Task: estimate the r2SCAN+rVV10 result for Ba6CuPd2 in C2/m, No. 12.
Answer: shear modulus 5.8 GPa, Young's modulus 15.1 GPa, negative ratio of transverse to axial strain 0.30, density 4.54 g/cm^3, bulk modulus B 12.0 GPa and universal anisotropy index A^U 0.74

Q: What does r2SCAN give for CaLaSnZn in F-43m, No. 216?
A: The 400–700 nm absorption cross section per volume of a sphere in water in the small-particle limit is 14 μm²/μm³ and the 700–1350 nm absorption cross section per volume of a sphere in water in the small-particle limit is 7.5 μm²/μm³.

Task: estimate the r2SCAN result for AlMg2Pt2 in Immm, No. 71.
Answer: intensity reflection coefficient at 450 nm 48 %, intensity reflection coefficient at 550 nm 48 %, intensity reflection coefficient at 633 nm 56 % and intensity reflection coefficient at 650 nm 57 %

Q: What does r2SCAN give for PdAu4In in C2/m?
A: The interband contribution to ε_2 at 3 eV is 9.7 and the interband contribution to ε_2 at 5 eV is 5.7.

Task: estimate the r2SCAN result for AlGa3P4 in I-42m, No. 121.
Answer: zz component of the Al electric-field-gradient tensor in its principal axis system 0.007 ×10²¹ V/m², aluminum electric field gradient (EFG) asymmetry parameter 0.00, magnitude of e²qQ/h at the Al site 0.026 MHz, highest ν_NQR(Al) 0.008 MHz, zz component of the P electric-field-gradient tensor in its principal axis system -2.15 ×10²¹ V/m² and phosphorus electric field gradient (EFG) asymmetry parameter 0.02

Q: What does r2SCAN+rVV10 shifted to the HSE06 gap give for AuCsSSe2 in C2/c, No. 15?
A: The n_b(589 nm) is 2.67, the refractive index at 589 nm at 14° to the c axis is 2.68 and the index of refraction at 37° to the a-axis for a wavelength of 589 nm is 3.05.

Q: What does r2SCAN give for MoNbTa in I4mm, No. 107?
A: The B_0 is 213 GPa.
In the lab, MoNbTa (bcc, Im-3m) shows a bulk modulus of 174 GPa (polycrystal, as laser-clad deposit, some gas porosity).

Q: What does r2SCAN+rVV10 shifted to the HSE06 gap give for I4Rb2Se in I4/mmm, No. 139?
A: The zero-frequency electronic refractive index is 2.18, the ion-clamped dielectric constant is 4.77, the index of refraction n for 589 nm light is 2.43, the long-wavelength birefringence is 0.670, the birefringence at 589 nm is 0.953 and the direct absorption edge (α = 1 μm⁻¹) is 2.92 eV.

Task: estimate the r2SCAN shifted to the HSE06 gap result for H5Na3O16Se4 in P-1, No. 2.
Answer: direct absorption edge (α = 1 μm⁻¹) 6.44 eV, calculated absorption onset relative to the band gap 0.55 eV, direct absorption edge (α = 10 μm⁻¹) 6.98 eV, absorption coefficient at 589 nm from direct transitions 0.00 per μm and photovoltaic efficiency limit of a 0.5 μm film from direct optical transitions 0.0 %

Task: estimate the HSE06 result for GeMgRa in P4/nmm, No. 129.
Answer: calculated VBM–CBM gap 0.0 eV

Q: What does r2SCAN+rVV10 give for Ba3ScUS6 in R-3c?
A: The formation energy is -2.3 eV per atom.

Q: What does r2SCAN shifted to the HSE06 gap give for YPaGe2O8 in I-4m2?
A: The direct absorption edge (α = 1 μm⁻¹) is 5.01 eV, the calculated absorption onset relative to the band gap is 0.00 eV, the direct absorption edge (α = 10 μm⁻¹) is 5.10 eV, the absorption coefficient at 589 nm from direct transitions is 0.00 per μm and the photovoltaic efficiency limit of a 0.5 μm film from direct optical transitions is 0.0 %.